1. the aqueous oxidation of the Si-Si bond of SiH2(OH)-SiH3 (a cluster model of silicon) by peracetic acid, 3 further explicit waters, etchant at 1 mol/L, multistep oxidation: ωB97M-V/C-PCM//B3LYP-D4 (remark: this method missed its lab check) ΔG of the reactant complex vs. separated reactants (25 °C) 24.2 kJ mol⁻¹, ΔG(separated reactants → intermediate adduct) at 25 °C 81.2 kJ mol⁻¹, Gibbs free energy of TS2 (Si–O bond formation, Si–Si and O–O bond cleavage) relative to the separated reactants at 25 °C 91.7 kJ mol⁻¹, Gibbs energy ΔG of the post-reactive complex relative to the reactants at infinite separation (25 °C) -523.0 kJ mol⁻¹
2. Si-H cleavage by OH⁻(aq) in SiH2(SiH3)-H (cluster model for Si), 3 additional explicit water molecules, 1 M etchant, associative mechanism: PBE0-D3(BJ)/SMD//B3LYP-D4 (remark: this method missed its lab check) ΔG of the reactant complex vs. separated reactants (25 °C) 28.7 kJ mol⁻¹, free energy of the Si–O bond-forming transition state TS1 relative to the isolated reactants at 25 °C 52.5 kJ mol⁻¹, Gibbs free energy of the first intermediate (adduct) relative to the separated reactants at 25 °C 40.2 kJ mol⁻¹, Gibbs free energy of TS2 (Si–H bond cleavage) relative to the separated reactants at 25 °C 63.3 kJ mol⁻¹, ΔG(separated reactants → Int2) at 25 °C, with the bond cleaved and a new substituent on the central atom 49.7 kJ mol⁻¹, Gibbs energy ΔG of the post-reactive complex relative to the reactants at infinite separation (25 °C) -51.6 kJ mol⁻¹
3. aqueous-phase reaction of F⁻ with SiH(GeH3)2-H (SiGe cluster model) that breaks the Si-H bond, 3 additional explicit water molecules, 1 M etchant, associative mechanism: LC-ωPBE-D3(BJ)/SMD//B3LYP-D4 (remark: this method missed its lab check) ΔG of the reactant complex vs. separated reactants (25 °C) 34.5 kJ mol⁻¹, free energy of the Si–F bond-forming transition state TS1 relative to the isolated reactants at 25 °C 63.9 kJ mol⁻¹, ΔG(separated reactants → intermediate adduct) at 25 °C 60.3 kJ mol⁻¹, ΔG(separated reactants → TS2) for Si–H bond cleavage with transfer of H at 25 °C 127.6 kJ mol⁻¹, Gibbs energy ΔG of the post-reactive complex relative to the reactants at infinite separation (25 °C) -0.1 kJ mol⁻¹
4. Si–Si bond rupture in aqueous medium with F⁻ as the etching species (silicon represented by the cluster Si(OH)3–SiH3), 2 additional explicit water molecules, 1 M etchant, associative mechanism: LC-ωPBE-D3(BJ)/SMD//B3LYP-D4 (remark: this method missed its lab check) ΔG of the reactant complex vs. separated reactants (25 °C) 4.4 kJ mol⁻¹, free energy of the Si–F bond-forming transition state TS1 relative to the isolated reactants at 25 °C 34.4 kJ mol⁻¹, Gibbs free energy of the first intermediate (adduct) relative to the separated reactants at 25 °C 19.9 kJ mol⁻¹, ΔG(separated reactants → TS2) for Si–Si bond cleavage at 25 °C 59.2 kJ mol⁻¹, ΔG(separated reactants → Int2) at 25 °C, with the bond cleaved and a new substituent on the central atom 32.6 kJ mol⁻¹, ΔG(separated reactants → H-transfer TS3) at 25 °C 30.4 kJ mol⁻¹
5. Si-Si bond oxidation by peracetic acid in water (Si cluster model Si(OH)F2-SiH3), 3 additional explicit water molecules, 1 M etchant, stepwise oxidation: ωB97M-V/SMD//B3LYP-D4 (remark: this method missed its lab check) ΔG of the reactant complex vs. separated reactants (25 °C) 16.8 kJ mol⁻¹, activation free energy ΔG‡ from the isolated reactants to TS1 at 25 °C (H transfer with formation of the Si-O bond) 46.2 kJ mol⁻¹, ΔG(separated reactants → intermediate adduct) at 25 °C 39.0 kJ mol⁻¹, Gibbs free energy of TS2 (Si–O bond formation, Si–Si and O–O bond cleavage) relative to the separated reactants at 25 °C 54.9 kJ mol⁻¹, Gibbs energy ΔG of the post-reactive complex relative to the reactants at infinite separation (25 °C) -529.5 kJ mol⁻¹
6. wet-etch step in which aqueous HF2⁻ cleaves the SiC or SiCO model cluster Si(OH)2F-CH2SiH3 at the Si-C bond, 3 additional explicit water molecules, 1 M etchant, associative mechanism: r²SCAN-D4/SMD//B3LYP-D4 (remark: this method missed its lab check) ΔG of the reactant complex vs. separated reactants (25 °C) 2.7 kJ mol⁻¹, activation free energy ΔG‡ from the isolated reactants to TS1 at 25 °C (H transfer with formation of the Si-F bond) 60.0 kJ mol⁻¹, ΔG(separated reactants → intermediate adduct) at 25 °C 15.3 kJ mol⁻¹, ΔG of TS2 vs. separated reactants (Si–C cleavage + H transfer, 25 °C) 121.5 kJ mol⁻¹, Gibbs energy ΔG of the post-reactive complex relative to the reactants at infinite separation (25 °C) -97.0 kJ mol⁻¹
7. aqueous reaction between HF and Si(OH)F2-CH2SiH3 (a cluster analogue of SiC or SiCO) that breaks the Si–C linkage, 3 additional explicit water molecules, 1 M etchant, associative mechanism: LC-ωPBE-D3(BJ)/SMD//B3LYP-D4 (remark: this method missed its lab check) ΔG of the reactant complex vs. separated reactants (25 °C) 20.0 kJ mol⁻¹, Gibbs activation energy ΔG‡ of TS1 measured from the separate reactants (2 H transfers with formation of the Si-F bond, 25 °C) 51.4 kJ mol⁻¹, ΔG(separated reactants → intermediate adduct) at 25 °C 24.4 kJ mol⁻¹, ΔG of TS2 vs. separated reactants (Si–C cleavage + H transfer, 25 °C) 147.6 kJ mol⁻¹, Gibbs energy ΔG of the post-reactive complex relative to the reactants at infinite separation (25 °C) -50.8 kJ mol⁻¹
8. HF2⁻-induced Si–C bond scission in SiF3–CH3 (low-k OSG cluster model) in aqueous solution, 1 further explicit water, etchant at 1 mol/L, associative path: LC-ωPBE-D3(BJ)/SMD//B3LYP-D4 (remark: this method missed its lab check; with so few waters the separated reactants lie too high, so the etchant seems too reactive) ΔG of the reactant complex vs. separated reactants (25 °C) 33.3 kJ mol⁻¹, activation free energy ΔG‡ from the isolated reactants to TS1 at 25 °C (H transfer with formation of the Si-F bond) 37.0 kJ mol⁻¹, ΔG(separated reactants → intermediate adduct) at 25 °C 9.2 kJ mol⁻¹, Gibbs energy of the second transition state relative to the separated reactants (Si-F forms, Si-C breaks and 2 H transfers, 25 °C) 132.1 kJ/mol, Gibbs energy ΔG of the post-reactive complex relative to the reactants at infinite separation (25 °C) -105.3 kJ mol⁻¹
9. SiH(GeH3)2-H + OH⁻ (aqueous Si-H cleavage, SiGe cluster model), 3 additional explicit water molecules, 1 M etchant, associative mechanism: r²SCAN-D4/SMD//B3LYP-D4 (remark: this method missed its lab check) ΔG of the reactant complex vs. separated reactants (25 °C) 30.9 kJ mol⁻¹, free energy of the Si–O bond-forming transition state TS1 relative to the isolated reactants at 25 °C 53.2 kJ mol⁻¹, Gibbs free energy of the first intermediate (adduct) relative to the separated reactants at 25 °C 25.9 kJ mol⁻¹, Gibbs free energy of TS2 (Si–H bond cleavage) relative to the separated reactants at 25 °C 67.6 kJ mol⁻¹, ΔG(separated reactants → Int2) at 25 °C, with the bond cleaved and a new substituent on the central atom 50.6 kJ mol⁻¹, Gibbs energy ΔG of the post-reactive complex relative to the reactants at infinite separation (25 °C) -61.7 kJ mol⁻¹
10. aqueous Si–N bond hydrolysis in the silicon nitride model cluster SiF3-N(SiH3)2 with assistance from H2PO4⁻, 3 additional explicit water molecules, 1 M etchant, associative mechanism: r²SCAN-D4/SMD//B3LYP-D4 (remark: this method missed its lab check) ΔG of the reactant complex vs. separated reactants (25 °C) 28.0 kJ mol⁻¹, activation free energy ΔG‡ from the isolated reactants to TS1 at 25 °C (H transfer with formation of the Si-O bond) 33.9 kJ mol⁻¹, Gibbs free energy of the first intermediate (adduct) relative to the separated reactants at 25 °C -20.2 kJ mol⁻¹, Gibbs free energy change ΔG on going from the separated reactants to the second TS (Si–O bond formation) at 25 °C 7.0 kJ mol⁻¹, relative free energy at 25 °C of the adduct formed as the second intermediate, with the sum of the isolated reactants set to zero -7.9 kJ mol⁻¹, Gibbs free energy of TS3 (Si-O bond cleavage and H transfer) relative to the separated reactants at 25 °C 18.5 kJ mol⁻¹
11. the aqueous oxidation of the Si-Si bond of Si(SiH3)F2-SiH3 (a cluster model of silicon) by H2O2 with F⁻, 3 further explicit waters, etchant at 1 mol/L, its parts already together, multistep oxidation: ωB97M-V/C-PCM//B3LYP-D4 (remark: this method missed its lab check) ΔG of the reactant complex vs. separated reactants (25 °C) 19.5 kJ mol⁻¹, Gibbs activation energy ΔG‡ of TS1 measured from the separate reactants (2 H transfers with formation of the Si-O bond, 25 °C) 19.7 kJ mol⁻¹, ΔG(separated reactants → intermediate adduct) at 25 °C 2.7 kJ mol⁻¹, relative Gibbs energy of TS2 at 25 °C (forming Si–O, breaking Si–Si and O–O, 3 H transfers, separated reactants = 0) 36.7 kJ mol⁻¹, Gibbs energy ΔG of the post-reactive complex relative to the reactants at infinite separation (25 °C) -567.6 kJ mol⁻¹
12. the aqueous cleavage of the Ge-Si bond of Ge(GeH3)2(OH)-SiH3 (a cluster model of SiGe) by HF, 3 further explicit waters, etchant at 1 mol/L, direct path with no adduct: ωB97M-V/SMD//B3LYP-D4 (remark: this method missed its lab check) ΔG of the reactant complex vs. separated reactants (25 °C) 18.5 kJ mol⁻¹, free-energy barrier from the separated reactants at 25 °C for forming Ge–F and breaking Ge–Si with 2 H transfers 151.1 kJ mol⁻¹, Gibbs energy ΔG of the post-reactive complex relative to the reactants at infinite separation (25 °C) -13.6 kJ mol⁻¹
13. the aqueous cleavage of the Hf-N bond of Hf(OH)3-NHHf(OH)3 (a cluster model of the oxidised surface of a nitride of Hf) by acid hydrolysis with H3O⁺, 3 further explicit waters, etchant at 1 mol/L, hydrolysis: LC-ωPBE-D3(BJ)/SMD//B3LYP-D4 (remark: this method missed its lab check; includes the metal's uptake of water; the metal may hold too few waters; forms with a further bridge, which can be much lower, were left out) ΔG of the reactant complex vs. separated reactants (25 °C) -178.8 kJ mol⁻¹, Gibbs energy ΔG of the post-reactive complex relative to the reactants at infinite separation (25 °C) -245.7 kJ mol⁻¹
14. NH3-assisted hydrolysis of the Si–O bond in the SiO2 cluster model Si(OH)3-OSi(OH)3 in aqueous solution, 3 additional explicit water molecules, 1 M etchant, associative mechanism: ωB97M-V/C-PCM//B3LYP-D4 (remark: this method missed its lab check) ΔG of the reactant complex vs. separated reactants (25 °C) 2.2 kJ mol⁻¹, activation free energy ΔG‡ from the isolated reactants to TS1 at 25 °C (H transfer with formation of the Si-O bond) 52.5 kJ mol⁻¹, ΔG(separated reactants → intermediate adduct) at 25 °C 40.9 kJ mol⁻¹, Gibbs free energy of TS2 (Si–O bond cleavage) relative to the separated reactants at 25 °C 55.7 kJ mol⁻¹, Gibbs energy ΔG of the post-reactive complex relative to the reactants at infinite separation (25 °C) 20.8 kJ mol⁻¹
15. germanium–hydrogen bond cleavage by HF in aqueous media for germanium modeled as a Ge(GeH3)2F–H cluster, 3 additional explicit water molecules, 1 M etchant, associative mechanism: LC-ωPBE-D3(BJ)/SMD//B3LYP-D4 (remark: this method missed its lab check) ΔG of the reactant complex vs. separated reactants (25 °C) 26.4 kJ mol⁻¹, ΔG(separated reactants → intermediate adduct) at 25 °C 44.0 kJ mol⁻¹, ΔG(separated reactants → TS2) for Ge–H bond cleavage with transfer of H at 25 °C 126.6 kJ mol⁻¹, Gibbs energy ΔG of the post-reactive complex relative to the reactants at infinite separation (25 °C) 7.5 kJ mol⁻¹
16. the aqueous cleavage of the Si-O bond of Si(OH)3-OSiH3 (a cluster model of SiO2) by F⁻, no further explicit waters, etchant at 1 mol/L, associative path: DLPNO-CCSD(T)/CBS//B3LYP-D4 plus ωB97M-V/SMD solvation (remark: this method missed its lab check; with so few waters the separated reactants lie too high, so the etchant seems too reactive) ΔG of the reactant complex vs. separated reactants (25 °C) -41.4 kJ mol⁻¹, free energy of the Si–F bond-forming transition state TS1 relative to the isolated reactants at 25 °C -24.2 kJ mol⁻¹, ΔG(separated reactants → intermediate adduct) at 25 °C -57.5 kJ mol⁻¹, Gibbs free energy of TS2 (Si–O bond cleavage) relative to the separated reactants at 25 °C -15.2 kJ mol⁻¹, Gibbs energy ΔG of the post-reactive complex relative to the reactants at infinite separation (25 °C) -39.0 kJ mol⁻¹
17. Si–Si oxidation by HO2⁻(aq) in silicon modeled as the Si(SiH3)2(OH)-SiH3 cluster, stepwise oxidation, etchant concentration 1 mol/L, no extra explicit H2O: r²SCAN-D4/SMD//B3LYP-D4 (remark: this method missed its lab check; with so few waters the separated reactants lie too high, so the etchant seems too reactive) ΔG of the reactant complex vs. separated reactants (25 °C) -42.8 kJ mol⁻¹, activation free energy ΔG‡ from the isolated reactants to TS1 at 25 °C (H transfer with formation of the Si-O bond) 3.5 kJ mol⁻¹, ΔG(separated reactants → intermediate adduct) at 25 °C -42.3 kJ mol⁻¹, ΔG‡ of TS2 for Si–O formation with Si–Si cleavage, O–O cleavage and H transfer at 25 °C, measured from the separated reactants -42.5 kJ mol⁻¹, Gibbs energy ΔG of the post-reactive complex relative to the reactants at infinite separation (25 °C) -544.9 kJ mol⁻¹
18. aqueous cleavage of the Si-N bond of SiF-NH at a corner of the cage Si4(NH)6, whose other corners bear H (a cluster model of silicon nitride) by water, associative reaction in pure water with 3 more waters included explicitly: ωB97M-V/SMD//B3LYP-D4 (remark: this method missed its lab check) ΔG of the reactant complex vs. separated reactants (25 °C) 14.7 kJ mol⁻¹, Gibbs activation energy ΔG‡ of TS1 measured from the separate reactants (3 H transfers with formation of the Si-O bond, 25 °C) 76.7 kJ mol⁻¹, Gibbs free energy of the first intermediate (adduct) relative to the separated reactants at 25 °C -30.2 kJ mol⁻¹, relative free energy at 25 °C of the adduct formed as the second intermediate, with the sum of the isolated reactants set to zero -29.3 kJ mol⁻¹, Gibbs free energy of TS2 (Si–N bond cleavage) relative to the separated reactants at 25 °C -25.6 kJ mol⁻¹, Gibbs energy ΔG of the post-reactive complex relative to the reactants at infinite separation (25 °C) -98.1 kJ mol⁻¹
19. wet-etch step in which aqueous H2O2 breaks the In-O bond of the In2O3 cluster model In(OH)F(H2O)-OIn(OH)2(H2O) while keeping its own O-O bond, explicit solvation by 3 further H2O, 1 mol dm⁻³ etchant, mechanism in which the metal first coordinates the new ligand: ωB97M-V/C-PCM//B3LYP-D4 (remark: this method missed its lab check; includes the metal's uptake of water; the metal may hold too few waters; forms with a further bridge, which can be much lower, were left out) ΔG of the reactant complex vs. separated reactants (25 °C) -60.1 kJ mol⁻¹, free energy of the In–O bond-forming transition state TS1 relative to the isolated reactants at 25 °C -29.1 kJ mol⁻¹, ΔG for forming the first intermediate, with the bond unbroken and a new non-water ligand on the metal, from the separate reactants at 25 °C -57.7 kJ mol⁻¹, G(INT2) − G(separated reactants) at 25 °C (bond intact, new non-aqua ligand on the metal) -65.0 kJ mol⁻¹, Gibbs free energy of TS3 (In-O bond cleavage and H transfer) relative to the separated reactants at 25 °C -13.9 kJ mol⁻¹, Gibbs energy ΔG of the post-reactive complex relative to the reactants at infinite separation (25 °C) -37.6 kJ mol⁻¹
20. cleavage of the Si–H bond in the Si(OSiH3)(SiH3)2–H cluster model of native silicon oxide by HF2⁻ in aqueous solution, 3 additional explicit water molecules, 1 M etchant, associative mechanism: LC-ωPBE-D3(BJ)/SMD//B3LYP-D4 (remark: this method missed its lab check) ΔG of the reactant complex vs. separated reactants (25 °C) 35.5 kJ mol⁻¹, ΔG(separated reactants → intermediate adduct) at 25 °C 33.9 kJ mol⁻¹, Gibbs energy of the second transition state relative to the separated reactants (Si-F forms, Si-H breaks and H transfer, 25 °C) 71.9 kJ/mol, Gibbs energy ΔG of the post-reactive complex relative to the reactants at infinite separation (25 °C) -61.3 kJ mol⁻¹
21. cleavage of the Si–O bond by aqueous F⁻ in the Si(OH)F2-OSiH3 cluster model of SiO2, 2 additional explicit water molecules, 1 M etchant, associative mechanism: ωB97M-V/C-PCM//B3LYP-D4 (remark: this method missed its lab check) ΔG of the reactant complex vs. separated reactants (25 °C) -4.8 kJ mol⁻¹, free energy of the Si–F bond-forming transition state TS1 relative to the isolated reactants at 25 °C 4.3 kJ mol⁻¹, Gibbs free energy of the first intermediate (adduct) relative to the separated reactants at 25 °C -32.8 kJ mol⁻¹, relative free energy at 25 °C of the adduct formed as the second intermediate, with the sum of the isolated reactants set to zero -2.6 kJ mol⁻¹, Gibbs free energy of the third transition state (Si–O cleavage with 2 H transfers) relative to the separated reactants at 25 °C 45.5 kJ mol⁻¹, Gibbs energy ΔG of the post-reactive complex relative to the reactants at infinite separation (25 °C) -27.1 kJ mol⁻¹
22. reaction of Si(OH)3-OH with HF in water that breaks the Si-O bond, no further explicit waters, etchant at 1 mol/L, associative path: ωB97M-V/SMD//B3LYP-D4 (remark: this method missed its lab check) ΔG of the reactant complex vs. separated reactants (25 °C) 7.0 kJ mol⁻¹, activation free energy ΔG‡ from the isolated reactants to TS1 at 25 °C (H transfer with formation of the Si-F bond) 94.2 kJ mol⁻¹, ΔG(separated reactants → intermediate adduct) at 25 °C 3.1 kJ mol⁻¹, Gibbs energy ΔG of the post-reactive complex relative to the reactants at infinite separation (25 °C) -30.9 kJ mol⁻¹
23. oxidative attack by aqueous H2O2 on the Ge–H bond of the Ge model cluster GeH(GeH3)2-H, oxidation by a one-step mechanism, 1 mol dm⁻³ etchant, 6 explicit water molecules added: LC-ωPBE-D3(BJ)/SMD//B3LYP-D4 (remark: this method missed its lab check) ΔG of the reactant complex vs. separated reactants (25 °C) 21.4 kJ mol⁻¹, Gibbs energy of the transition state relative to the separated reactants (Ge-O forms, H-O forms, Ge-H breaks, O-O breaks and H transfer, 25 °C) 181.7 kJ/mol, Gibbs energy ΔG of the post-reactive complex relative to the reactants at infinite separation (25 °C) -333.2 kJ mol⁻¹
24. OH⁻ attack in aqueous solution that breaks the Si–Si bond of SiF-Si below the dimer of a nine-atom Si(100) cluster passivated with hydrogen, 3 additional explicit water molecules, 1 M etchant, associative mechanism: r²SCAN-D4/SMD//B3LYP-D4 (remark: this method missed its lab check) ΔG of the reactant complex vs. separated reactants (25 °C) 32.4 kJ mol⁻¹, activation free energy ΔG‡ from the isolated reactants to TS1 at 25 °C (H transfer with formation of the Si-O bond) 33.2 kJ mol⁻¹, Gibbs free energy of the first intermediate (adduct) relative to the separated reactants at 25 °C -22.7 kJ mol⁻¹, ΔG(separated reactants → TS2) for Si–Si bond cleavage at 25 °C 3.1 kJ mol⁻¹, ΔG(separated reactants → Int2) at 25 °C, with the bond cleaved and a new substituent on the central atom -11.9 kJ mol⁻¹, ΔG(separated reactants → H-transfer TS3) at 25 °C -11.2 kJ mol⁻¹